First-principles data

Compound; Symmetry; System; Functional; Remark; Result
elemental tantalum (Ta); P4_2/mnm, No. 136; interstitial Ni atom (Ni_{i}); DFT (r2SCAN); -; "Bader charge on Ni -1.41 e; μ(Ni) 0 μ_B; defect relaxation volume 12.7 Å3; d_min(Ni-Ta) 2.24 Å"
RuSi; Pm-3m; Ni on Si's site; DFT (r2SCAN); -; "Bader charge on Ni 0.20 e; μ(Ni) 0.88 μ_B; defect relaxation volume -1.6 Å3; d_min(Ni-Ru) 2.57 Å; d_min(Ni-Si) 2.86 Å"
an extra Ni atom in porous organosilicate glass (SiCOH) with two methyl groups to three Si; -; charge 0, mean over cells; DFT (r2SCAN); "the glass is a bond-switching model; a saddle is unconfirmed"; "Bader charge of Ni at the transition state of migration 0.35 e; net spin moment at the migration saddle point 0.0 μ_B; NN distance of Ni (migration transition state, TS) 1.47 Å; network deformation energy of the glass in the activated state of the diffusion hop 3.72 eV"
titanium disilicide (TiSi2); Cmcm, No. 63; Ni hopping between interstitial positions, b > c > a; DFT (r2SCAN); -; "net atomic charge of Ni from Bader analysis, lowest-energy state -1.84 e; local magnetic moment on Ni in the most stable configuration 0 μ_B; ΔV_rel (ground state) 13.8 Å3; minimum Ni-Si distance in the ground state 2.12 Å"
an extra Ni atom in amorphous SnO2; -; charge +2, mean over cells' lowest sites; DFT (r2SCAN); "a learned potential made the glass; charge or spin leaves the guest in some cells"; "Bader charge on the Ni atom 1.37 e; N↑ − N↓ 2 μ_B"
Ti2AlC; P6_3/mmc, No. 194; substitutional Ni on the Al site (Ni_{Al}); DFT (r2SCAN); -; "Bader charge on Ni -1.27 e; μ(Ni) 0 μ_B; defect relaxation volume -4.1 Å3; d_min(Ni-Ti) 2.85 Å; d_min(Ni-Al) 2.95 Å"